{"compound": "Ni₄Co₄As₃P", "space_group": "No. 107", "method": "r2SCAN meta-GGA", "remark": "doubtful: the average over energy may be far from the value at the Fermi level itself, and can even change the other way", "density of states within about 0.4 eV of the Fermi level [states/eV per atom]": 0.446}
{"compound": "TiTaW4", "space_group": "Cmmm", "method": "PET-OMAD-S (machine-learned potential)", "shear modulus (Hill average) [GPa]": 82.24, "Young's modulus (Hill average) [GPa]": 220.5, "Poisson's ratio (Hill average)": 0.341, "longitudinal speed of sound in a polycrystal [km/s]": 4.515, "transverse speed of sound in a polycrystal [km/s]": 2.219, "elastic Debye temperature [K]": 294.5}
{"compound": "NbSn2S2Se4", "space_group": "P3m1", "method": "r2SCAN+rVV10", "density of states within about 0.2 eV of the Fermi level [states/eV per atom]": 0.295}
{"compound": "ReNiPdSe₆ (rhenium nickel palladium selenide)", "space_group": "No. 149", "system": "on the lattice of MnNiPdSe6", "method": "MGGAC", "calculated band gap [eV]": 0.00}